Calculated properties

With DFT (r2SCAN), we obtain for Mn2Pd5Pt2 (space group P-1) a nearest neighbours (Mn–Pd) of 2.68 Å, a nearest neighbours (Mn–Pt) of 2.70 Å and a nearest neighbours (Pd–Pt) of 2.72 Å. With r²SCAN+U, we obtain for RaLaCoIrO6 (space group P1) a nearest neighbours (Ir–O) of 1.96 Å, a nearest neighbours (Co–O) of 2.08 Å, a nearest neighbours (La–O) of 2.44 Å and a nearest neighbours (Ra–O) of 2.68 Å.